Computed values

BiSbSeTe2 (#8), arsenic on the selenium site (AsSe) (3-fold site), 1 of 6 replaced | PBE+D3(BJ) (remark: doubtful) | substitution energy E_sub: 0.91 eV
SnPbSi2Ge4 (I-4) | PET-OMAD-S (machine-learned potential) | Hill shear modulus: 28.49 GPa | isotropic Young's modulus in the Voigt–Reuss–Hill (VRH) scheme: 73.55 GPa | maximum zone-centre vibrational frequency of the computational cell: 373.9 1/cm | enthalpy of mixing ΔH_mix from the I-42m end members SnSi3Ge4 and SnPb3Ge4: 8.584 meV/atom | ν_VRH: 0.291 | speed of sound (longitudinal, polycrystalline): 4.170 km s⁻¹
Te (#221) | PBEsol | a-axis lattice constant: 3.150 Å | ρ_calc: 6.778 g/cm3 | average nearest-neighbor distance: 3.150 Å | average distance from Te to its 6 nearest neighbors: 3.150 Å; vs observed: Te (hcp): density 6240 kg/m³
Ta3Nb3C2B4 (#164), oxygen on the carbon site (OC), 1 of 6 replaced | r2SCAN | a-axis lattice constant: 3.226 Å | length of lattice vector c: 15.81 Å | mean dopant–neighbour distance over the 6 closest atoms: 2.401 Å | change in average atomic volume: 0.500 %
Al2TaNbO8 (Cm), Cd substituting for Al (site 1 of 2), 1 in 6 | PBEsol | a-axis lattice constant: 12.40 Å | length of lattice vector b: 3.797 Å | length of lattice vector c: 6.547 Å | mean dopant–neighbour distance over the 6 closest atoms: 2.157 Å | change in average atomic volume: 3.881 %
Cd4Zn2S3Se3 (P3m1), Br substituting for S (next to 1 Cd and 3 Zn), 1 in 9 | PET-OMat-S (machine-learned potential) | substitution energy E_sub: 0.20 eV
Cd2HgSTe2 (#44), (010) facet, 8.9-Å-thick slab | PBEsol | ionisation energy: 5.26 eV
In6P3SbAs2 (P31m), O substituting for P, 1 in 9 | PBEsol (remark: doubtful) | total spin magnetic moment of the cell: 0.179 Bohr magnetons | largest on-site spin moment: 0.005 Bohr magnetons